Simulation summary

CaZn₅ (P6/mmm, no. 191) / r2SCAN / elastic constant (C11): 122 GPa / elastic constant (C12): 46.4 GPa / elastic constant (C13): 37.9 GPa / elastic constant (C33): 176 GPa / elastic constant (C44): 52.6 GPa
PbZnF6 (R-3) / r2SCAN / elastic constant (C11): 47.1 GPa / elastic constant (C12): -2.7 GPa / elastic constant (C13): 25.8 GPa / elastic constant (C33): 76.8 GPa / elastic constant (C44): 39.0 GPa / elastic constant (C14): -17.4 GPa
YAgAl (P-62m, no. 189) / r2SCAN / elastic constant (C11): 125 GPa / elastic constant (C12): 57.3 GPa / elastic constant (C13): 67.8 GPa / elastic constant (C33): 116 GPa / elastic constant (C44): 54.6 GPa
KErP₂S₇ (P2₁/c, no. 14) / r2SCAN / elastic constant (C11): 34.8 GPa / elastic constant (C12): 14.1 GPa / elastic constant (C13): 14.0 GPa / elastic constant (C22): 36.9 GPa / elastic constant (C23): 14.1 GPa / elastic constant (C33): 63.7 GPa
LaSe2F (P-1) / r2SCAN / elastic constant (C44): 10.3 GPa / elastic constant (C55): 22.8 GPa / elastic constant (C66): 18.7 GPa / elastic constant (C14): 2.1 GPa / elastic constant (C15): -9.9 GPa / elastic constant (C16): -0.8 GPa
C2H3CuN4 (P21/c) / r2SCAN+rVV10 / elastic constant (C44): 28.4 GPa / elastic constant (C55): 4.5 GPa / elastic constant (C66): 9.3 GPa / elastic constant (C15): 1.9 GPa / elastic constant (C25): -2.4 GPa / elastic constant (C35): -9.0 GPa
ordered FeGa₀.₂₅Al₀.₇₅ (Pmmm, no. 47) / r2SCAN / elastic constant (C11): 231 GPa / elastic constant (C12): 82.4 GPa / elastic constant (C13): 81.9 GPa / elastic constant (C22): 207 GPa / elastic constant (C23): 149 GPa / elastic constant (C33): 209 GPa
monoclinic Rb₂KScF₆ / r2SCAN / elastic constant (C46): 2.4 GPa
RbAgSb₂S₄ (C2/c, no. 15) / r2SCAN+rVV10 / elastic constant (C44): 11.4 GPa / elastic constant (C55): 12.0 GPa / elastic constant (C66): 16.0 GPa / elastic constant (C15): -6.6 GPa / elastic constant (C25): -4.8 GPa / elastic constant (C35): -2.3 GPa
ZrNiIrAl (F-43m) / r2SCAN / elastic constant (C11): 247 GPa / elastic constant (C12): 165 GPa / elastic constant (C44): 92.4 GPa
BaSr₂MgSi₂O₈ (P-3m1, no. 164) / r2SCAN / elastic constant (C11): 200 GPa / elastic constant (C12): 68.2 GPa / elastic constant (C13): 47.7 GPa / elastic constant (C33): 270 GPa / elastic constant (C44): 61.0 GPa / elastic constant (C14): 0.6 GPa
Ca2IrPt3Si4 (P-4m2) / r2SCAN / elastic constant (C11): 229 GPa / elastic constant (C12): 103 GPa / elastic constant (C13): 115 GPa / elastic constant (C33): 238 GPa / elastic constant (C44): 70.9 GPa / elastic constant (C66): 76.8 GPa
AuSb (Fm-3m, no. 225) / r2SCAN / elastic constant (C11): 186 GPa / elastic constant (C12): 47.6 GPa / elastic constant (C44): 9.1 GPa
SrMgP2O7 (P21/c) / r2SCAN / elastic constant (C44): 39.1 GPa / elastic constant (C55): 45.6 GPa / elastic constant (C66): 52.7 GPa / elastic constant (C15): -14.8 GPa / elastic constant (C25): -14.2 GPa / elastic constant (C35): 0.1 GPa
Sc₂W₃O₁₂ (P2/c, no. 13) / r2SCAN / elastic constant (C11): 264 GPa / elastic constant (C12): 78.0 GPa / elastic constant (C13): 87.6 GPa / elastic constant (C22): 196 GPa / elastic constant (C23): 107 GPa / elastic constant (C33): 189 GPa
Na7In3Se8 (P-1) / r2SCAN+rVV10 / elastic constant (C11): 30.5 GPa / elastic constant (C12): 17.9 GPa / elastic constant (C13): 20.1 GPa / elastic constant (C22): 48.6 GPa / elastic constant (C23): 21.2 GPa / elastic constant (C33): 51.6 GPa